Calculated properties

| Formula | Symmetry | Case | Theory | Remark | Electron band mass [m0] |
|---|---|---|---|---|---|
| orthorhombic H4 Li1 N2 Na1 | Fdd2, #43 | - | revPBE+D3(BJ) | - | 0.46 |
| monoclinic Mg2 Mo1 O8 W1 | C2, #5 | - | GGA-PBE | doubtful | 5.77 |
| Mg4Cd4S4Te3Se | Imm2 | - | r2SCAN+rVV10 | - | 0.20 |
| monoclinic Al3 As1 O12 P2 | C2, #5 | - | revPBE+D3(BJ) | - | 0.99 |
| AsTaO4 | Pnna | - | GGA-PBE | doubtful | 0.89 |
| orthorhombic As1 Ge1 Se1 | Pnna, #52 | two-dimensional structure, 1 monolayer | PBE+D3(BJ) | - | 0.99 |
| I-Cu2WS4 | I-42m, #121 | - | LDA | doubtful | 1.07 |
| orthorhombic Hf2 O8 Si1 Ti1 | Imm2, #44 | - | GGA-PBE | - | 1.37 |
| monoclinic Ge1 Hf2 N8 Si2 Sn1 | Pm, #6 | - | GGA-PBEsol | - | 0.36 |
| rhombohedral Mo1 Se1 Te1 | R3m, #160 | two-dimensional structure, N = 2 layers | r²SCAN | - | 0.58 |
| rhombohedral Al2 In1 O6 Y1 | R32, #155 | - | GGA-PBEsol | - | 0.35 |
| CdZn3S3O | Amm2 | - | GGA-PBEsol | doubtful: the gap is so narrow that the bands may be inverted | 0.12 |
| monoclinic Sb4 Se3 Te3 | P2/m, #10 | two-dimensional structure, N = 2 layers | r2SCAN+rVV10 | - | 0.13 |
| rhombohedral Ga2 S1 Te1 | R3m, #160 | - | SCAN | - | 0.20 |
| monoclinic Ge3 Pb1 Se3 Te1 | Cm, #8 | - | GGA-PBE | - | 0.22 |
| BaSrZrTiO6 | I-4 | - | GGA-PBEsol | - | 0.66 |
| In2SeS | P-3m1 | - | PBEsol+D3 | - | 0.09 |
| Mo2S3Se | Pm | sheet, 1 layer | rVV10 | - | 0.52 |
| LaYTa2O8 | P2 | - | GGA-PBEsol | - | 1.66 |
| monoclinic Al2 Ga1 In3 N6 | Cm, #8 | - | GGA-PBEsol | - | 0.14 |
| Hf2 O3 S3 Sn1 | - | two-dimensional structure | GGA-PBEsol | - | 1.14 |
| Mo3Se2STe3 | - | sheet | r²SCAN | - | 0.57 |
| 2H-SnS2 | - | two-dimensional structure, N = 2 layers | PBEsol+D3(BJ) | - | 0.37 |
| Hf4ZrSe10 | C2/m | sheet, 2 layers | vdW-DF-C09 | doubtful | 0.38 |